At the PBEsol level, NiPPt5 [P4/mmm, No. 123] shows an E_f of -0.22 eV/atom.

According to HSE12s, Al4Ni [I4/m, No. 87] has a calculated E_gap of 0.00 eV.

According to GFN1-xTB (tight binding), Pt3S4Se6Ti2 [P3m1, No. 156] (external pressure of 2 GPa) has a N(E) within ~0.4 eV of EF of 0.944 states/eV per atom.

At the r2SCAN level, GeSi3C3 [R3m] shows a N(E) within ~0.4 eV of EF of 0.162 states/eV per atom.

At the r2SCAN level, BaSn2O5 [C2/m] shows a hole conductivity effective mass (directional harmonic mean) of 4.390 mₑ.

At the BEEF-vdW level, Cd2PbSSe2 [Imm2, No. 44] shows an E_f of -0.54 eV/atom.

According to LDA, ordered Sn1.5Ge1.5Cl8 [P1, No. 1] (uniaxial strain ε = +1.5% along [100]) has a hole conductivity effective mass (directional harmonic mean) of 1.337 mₑ.

At the rMS-RPBEl level, TeZr2 [Cmcm, No. 63] (biaxially strained by +1.5% in the (010) plane) shows a N(E) within ~0.2 eV of EF of 0.691 states/eV per atom.

According to HSE06+D3(BJ), SiS (silicon monosulfide) [Cmc21, No. 36] (uniaxial strain ε = +0.75% along [100]) has an E_strain of 0.694 meV per atom and a σ_uniaxial (tensile > 0) of 1.336 GPa.

At the HSE06 level, Co2Cu5Ni5 [C2/m, No. 12] (biaxially strained by -0.75% in the (001) plane) shows a calculated E_gap of 0.00 eV.

At the LDA level, N [C2/c] (at 4 GPa) shows a hole conductivity effective mass (directional harmonic mean) of 3.193 mₑ.

At the r2SCAN level, Al2Co3Nb4Ni3 [Pm, No. 6] shows a cell parameter a of 4.857 Å, a lattice parameter b of 7.648 Å, a c lattice constant of 4.881 Å, a theoretical density of 8.194 g/cm³, an avg. NN distance rNN of 2.480 Å and a lattice parameter β (conventional cell) of 119.5 degrees.